Computed values

Calculations on A15 Nb3Ge (space group Pm-3n) with r2SCAN+rVV10 yield a net spin moment of 0.12 Bohr magnetons per atom.

With HSE06 hybrid DFT, we obtain for CrSi (space group P213) a net spin moment of 0.29 Bohr magnetons per atom.

Calculations on CdI2-type CoBr$_{2}$ with r2SCAN meta-GGA (remark: in its own antiferromagnetic order) yield a net spin moment of 0.00 Bohr magnetons per atom.

With BLYP, we obtain for monoclinic KEuGeS$_{4}$ (space group P2$_{1}$) a net spin moment of 0.86 Bohr magnetons per atom.

Calculations on cubic LaOs$_{4}$Sb$_{12}$ (space group Im$\bar{3}$) with HSEsol yield a net spin moment of 0.04 Bohr magnetons per atom.

With DFT-LDA, we obtain for rhombohedral CrF$_{3}$ (space group R$\bar{3}$c) (remark: in its own antiferromagnetic order) a net spin moment of 0.00 Bohr magnetons per atom.

With SCAN, we obtain for monoclinic WCl$_{4}$ (space group C2/m) a net spin moment of 0.00 Bohr magnetons per atom.

With r2SCAN+D3, we obtain for cubic Ce$_{3}$Pd$_{3}$Bi$_{4}$ (space group I$\bar{4}$3d) a net spin moment of 0.08 Bohr magnetons per atom.